DFT results

ordered Sn₀.₂₅Si₀.₇₅ [P3m1], (0001)-plane biaxial strain: -1.6%
functional: PET-OMat-S (machine-learned potential)
volume: 23.3 Å³ per atom

rocksalt titanium(IV) carbide [Fm3̄m], (001)-plane biaxial strain: -1.6%
functional: GGA-PBEsol
calculated band gap: 0.00 eV

WTiC [I-4m2], on the lattice of WMoC
functional: GGA-PBEsol
resistivity from phonons at 300 K (in the basal plane): 43.29 μΩ cm
resistivity from phonons at 300 K (along c): 105.3 μΩ cm
electron-phonon coupling constant λ: 0.455
electrons' mean free path at 300 K: 3.898 nm

frankdicksonite (barium difluoride), (111)-plane biaxial strain: -2%
functional: GGA-PBEsol
energy relative to the unstrained cell: 5.374 meV/atom
mean in-plane stress, positive in tension: -2.098 GPa